Calculated properties

We ran PBEsol on rescaled r2SCAN geometries on an additional Cl atom in a-Ti42C17N41 (not ZPE-corrected, mean across cells) (remark: not checked against measurements; a site's energy may be too low, if the glass itself settled; a most stable site has a host atom moved to another place, and a lower one may have been missed; a learned potential made the glass) and found that its dissolution energy per atom from gaseous Cl2 at the most stable site is -1.70 eV.
When an additional O atom in a-Ru50Ti50 (not ZPE-corrected, lowest-energy site of one cell, surrounding Ti atoms at 1.92, 1.98, 2.06 and 2.09 Å) is calculated with r2SCAN (remark: not checked against measurements; a learned potential made the glass), the E_sol (most stable site, per atom, vs. triplet O2 gas) is -4.18 eV.